Computed values

* SnSi$_{4}$C (P3m1, No. 156), -3% (0001) biaxial strain, out-of-plane dimension fixed: r2SCAN+rVV10 density of states within about 0.4 eV of the Fermi energy 0.229 states/eV per atom, E$_{strain}$ 16.91 meV per atom, average in-plane stress (tensile positive) -5.472 GPa
* Ti$_{2}$ScN$_{3}$ (P$\bar{3}$m1, No. 164): DFT-PBEsol mean atomic volume 9.8 Å^3/atom
* Pt$_{5}$Ni$_{3}$Si$_{4}$ (I$\bar{4}$2m, No. 121), I$\bar{4}$2m ordering, 58% unlike pairs: optPBE-vdW mean atomic volume 14.9 Å^3/atom
* oxyvanite (trivanadium pentoxide), 2.5 GPa: DFT-PBEsol net spin moment 0.61 μB/atom
* AgBa$_{2}$SbO$_{6}$ (I4/m, No. 87), uniaxial ε_[001] = +2.4%, ε$_{⊥}$ = 0: DFT-HSE06 (remark: doubtful: two programs disagree under PBEsol) hole effective mass (harmonic mean over directions) 2.841 mₑ
* Rh$_{2}$Mo (I4/mmm, No. 139): RPA@r2SCAN E$_{f}$ -0.14 eV atom⁻¹
* Cu$_{2}$NiTi (P2$_{1}$/m, No. 11), (001)-plane biaxial strain: -0.5%: DFT-PBEsol density of states within about 0.2 eV of the Fermi energy 0.684 states/eV per atom, E$_{strain}$ 0.585 meV per atom, average in-plane stress (tensile positive) -1.489 GPa
* Ag$_{12}$PtNi (P$\bar{1}$, No. 2): PET-OMat-S (machine-learned potential) mean atomic volume 17.1 Å^3/atom
* TaZrTi2O8 (P422): LAK E$_{f}$ -3.33 eV atom⁻¹
* BaTa4O6 (P4/mmm): DFT-PBEsol elastic modulus C$_{33}$ 342.3 GPa, elastic modulus C$_{44}$ 106.3 GPa, polycrystalline Poisson's ratio ν (Hill average) 0.251, longitudinal sound velocity v$_{l}$ (polycrystalline) 5.948 km/s, transverse elastic wave velocity in the polycrystal 3.431 km/s, Debye temperature Θ$_{D}$ from the average sound velocity 484.2 K
* Sn2As2Te5 (P-3m1), -0.5% biaxial strain in the (0001) plane: DFT-HSE06 (remark: doubtful) theoretical band gap 0.28 eV
* Cr$_{2}$Mo$_{2}$C$_{3}$ (C2/m, No. 12): revTPSS density of states within about 0.2 eV of the Fermi energy 0.683 states/eV per atom